r²SCAN gives zinc lithium gallium selenide (Zn2LiGaSe4) [#38] an onset of strong absorption (10 per μm) of 2.783 eV, a reflectance at 589 nm of 21.84 %, a refractive index at 589 nm of 2.750, an extinction coefficient at 589 nm of 0.106, a refractive index at 193 nm of 2.208 and an extinction coefficient at 193 nm of 1.832.

AM05 predicts that NaYSSe [R3m] (+4.5% shear strain between [0001] and [1-100]) has an onset of strong absorption (10 per μm) of 2.842 eV, a reflectance at 589 nm of 22.98 %, a refractive index at 589 nm of 2.841, an extinction coefficient at 589 nm of 0.000, a refractive index at 193 nm of 2.243 and an extinction coefficient at 193 nm of 2.023.

rVV10 gives C2N2S [#64] an onset of strong absorption (10 per μm) of 4.759 eV, a reflectance at 589 nm of 9.590 %, a refractive index at 589 nm of 1.897, an extinction coefficient at 589 nm of 0.000, a refractive index at 193 nm of 2.357 and an extinction coefficient at 193 nm of 1.687.

PBEsol gives Bi2NaS3F [#11] an onset of strong absorption (10 per μm) of 2.201 eV, a reflectance at 589 nm of 37.66 %, a refractive index at 589 nm of 4.147, an extinction coefficient at 589 nm of 0.347, a refractive index at 193 nm of 1.025 and an extinction coefficient at 193 nm of 1.634.

HSE06+D3(BJ) gives 4H-SnS2 (at 6 gigapascals) an onset of strong absorption (10 per μm) of 3.112 eV, a reflectance at 589 nm of 24.46 %, a refractive index at 589 nm of 2.957, an extinction coefficient at 589 nm of 0.001, a refractive index at 193 nm of 3.114 and an extinction coefficient at 193 nm of 1.926. In the lab, SnS2 (P-3m1) at ambient pressure shows a refractive index of 2.85 (at 589 nm, middle principal value).

HSE06 gives NaCd2InS4 [Cm] an onset of strong absorption (10 per μm) of 3.688 eV, a reflectance at 589 nm of 15.84 %, a refractive index at 589 nm of 2.322, an extinction coefficient at 589 nm of 0.001, a refractive index at 193 nm of 2.313 and an extinction coefficient at 193 nm of 1.167.

SCAN predicts that In2SSe2 [I41md] (at 2 GPa) has an onset of strong absorption (10 per μm) of 3.017 eV, a reflectance at 589 nm of 20.14 %, a refractive index at 589 nm of 2.624, an extinction coefficient at 589 nm of 0.094, a refractive index at 193 nm of 1.813 and an extinction coefficient at 193 nm of 1.997.

r²SCAN gives yttrium silver selenide (Y5AgSe8) [#82] (+2.25% shear, axes [001] and [100]) an onset of strong absorption (10 per μm) of 2.568 eV, a reflectance at 589 nm of 31.25 %, a refractive index at 589 nm of 3.534, an extinction coefficient at 589 nm of 0.059, a refractive index at 193 nm of 1.872 and an extinction coefficient at 193 nm of 1.929.

HSE06 gives CdGaSiN3 [Cc] an onset of strong absorption (10 per μm) of 4.438 eV, a reflectance at 589 nm of 14.64 %, a refractive index at 589 nm of 2.239, an extinction coefficient at 589 nm of 0.000, a refractive index at 193 nm of 2.779 and an extinction coefficient at 193 nm of 0.794.

HSE06 predicts that Al2GaIn3As5P [#8] has an onset of strong absorption (10 per μm) of 2.530 eV, a reflectance at 589 nm of 31.24 %, a refractive index at 589 nm of 3.519, an extinction coefficient at 589 nm of 0.225, a refractive index at 193 nm of 1.701 and an extinction coefficient at 193 nm of 2.824.

r²SCAN gives cesium potassium thallium chloride (CsK2TlCl4) [#10] (ε_biax = +1% in the (010) plane) an onset of strong absorption (10 per μm) of 4.889 eV, a reflectance at 589 nm of 7.195 %, a refractive index at 589 nm of 1.733, an extinction coefficient at 589 nm of 0.000, a refractive index at 193 nm of 1.447 and an extinction coefficient at 193 nm of 0.785.

PBEsol gives ordered ZnSe0.5S0.5 [#26] an onset of strong absorption (10 per μm) of 3.278 eV, a reflectance at 589 nm of 23.39 %, a refractive index at 589 nm of 2.865, an extinction coefficient at 589 nm of 0.146, a refractive index at 193 nm of 2.562 and an extinction coefficient at 193 nm of 2.191.